Q: What does HSE06 + SOC give for holes in orthorhombic SrSnSeS [Pmm2, #25]?
A: The Seebeck coefficient α for a doping density of 1e+18/cm³ at 600 K is 413 uV/K, the Seebeck coefficient α for a doping density of 1e+19/cm³ at 600 K is 236 uV/K and the Seebeck coefficient α for a doping density of 1e+20/cm³ at 600 K is 108 uV/K.